formula	functional	remark	mean Fermi velocity [10⁵ m/s]
AuCu3-type YIn₃	PBE+SOC	doubtful	6.269